DFT results

Crystal & Space group & System & Method & Remark & ΔE$_{sub}$ [eV] \\
\hline
Hf$_3$TaSe$_7$Te & P3m1 & rhenium substitutional on tantalum, 1 in every 4 substituted & rev-vdW-DF2 & doubtful: it includes the strain energy of another functional's geometry & 1.50 \\
FeIn$_2$S$_4$ & I4$_1$/amd & chlorine substitutional on sulfur, 1 in every 16 substituted & DFT-PBEsol & - & -0.44 \\
Si$_2$N$_2$O & Cmc2$_1$ & sulfur substitutional on nitrogen, 1 in every 12 substituted & WC & doubtful: it includes the strain energy of another functional's geometry & 4.69 \\
KAuC$_2$N$_2$ & R$\bar{3}$ & barium substitutional on potassium (site 1 of 2), 1 in every 6 substituted & MACE-MPA-0 (machine-learned potential) & - & -2.08 \\
ZrSeTe & P$\bar{3}$m1 & arsenic substitutional on selenium, 1 in every 8 substituted & DFT-PBEsol & doubtful: it includes the strain energy of another functional's geometry & 1.53 \\
15R-SiC & - & nitrogen substitutional on carbon (site 4 of 5), 1 in every 20 substituted & PET-OMat-S (machine-learned potential) & - & -1.10 \\
Heusler TiCo2Sn & Fm-3m & Pd substituting for Co, 1 in 16 & DFT-PBEsol & - & 0.10 \\
ferroelectric orthorhombic HfO$_2$ & - & nitrogen substitutional on oxygen (3-fold site), 1 in every 16 substituted & optB88-vdW & doubtful: it includes the strain energy of another functional's geometry & 4.95 \\
Sb$_4$Se$_3$Te$_3$ & - & phosphorus substitutional on tellurium (site 3 of 3) in a sheet, 1 in every 6 substituted & DFT (r2SCAN) & doubtful & 1.26 \\
TiNbAlC & P$\bar{6}$m2 & silicon substitutional on aluminum (next to 6 Al and 6 Nb), 1 in every 8 substituted & DFT-PBEsol & - & -0.15 \\
CdZn$_3$O$_4$ & R3m & aluminum substitutional on zinc (site 2 of 3), 1 in every 12 substituted & SCAN & doubtful: it includes the strain energy of another functional's geometry & -3.41 \\
TiMoP$_2$ & Imm2 & sulfur substitutional on phosphorus (next to 4 Mo and 2 Ti), 1 in every 18 substituted & DFT (r2SCAN) & - & -0.07 \\
GeSiS4 & I-4 & Ga substituting for Ge, 1 in 5 & RPBE & doubtful: it includes the strain energy of another functional's geometry & 0.47 \\
marshite (CuI) & - & tellurium substitutional on iodine, 1 in every 16 substituted & DFT (LDA) & doubtful: it includes the strain energy of another functional's geometry & 0.90 \\
Mg$_2$Zn$_4$S$_3$Se$_3$ & P3m1 & copper substitutional on zinc (site 2 of 4), 1 in every 12 substituted & DFT (LDA) & doubtful: it includes the strain energy of another functional's geometry & 1.79 \\
Hf$_3$ZrO$_8$ & I$\bar{4}$2m & bismuth substitutional on hafnium (site 1 of 2), 1 in every 6 substituted & MACE-MPA-0 (machine-learned potential) & - & 7.95 \\
NbW$_2$MoSe$_8$ & Pmm2 & tellurium substitutional on selenium (next to 2 Mo and 1 W), 1 in every 16 substituted & PBE+D3(BJ) & - & 0.68 \\
vacancy-ordered double perovskite Cs$_2$ZrI$_6$ & - & antimony substitutional on zirconium, 1 in every 4 substituted & DFT (r2SCAN) & - & 4.39 \\
Pt$_3$TeSe$_5$ & P3m1 & bismuth substitutional on platinum (site 2 of 3), 1 in every 12 substituted & r²SCAN+D3(BJ) & - & 1.09 \\
HfZr$_2$TiO$_8$ & Pm & nitrogen substitutional on oxygen (site 6 of 8), 1 in every 16 substituted & DFT-PBEsol & - & 5.69 \\
NiSi$_2$ & Fm$\bar{3}$m & indium substitutional on silicon, 1 in every 16 substituted & revTPSS & doubtful: it includes the strain energy of another functional's geometry & 1.16 \\
SiGe & I-4m2 & C substituting for Ge (next to 2 Ge and 2 Si), under -0.8% of biaxial strain in the (001) plane, 1 in 15 & optB88-vdW & doubtful: it includes the strain energy of another functional's geometry & 1.22 \\
Ni$_3$Cu$_3$Sn$_2$ & Pmm2 & silver substitutional on copper (site 2 of 2), 1 in every 12 substituted & DFT-PBEsol & - & 0.46 \\
high-temperature tetragonal NbPO$_5$ & - & arsenic substitutional on phosphorus, 1 in every 4 substituted & SevenNet-0 (machine-learned potential) & - & 4.11 \\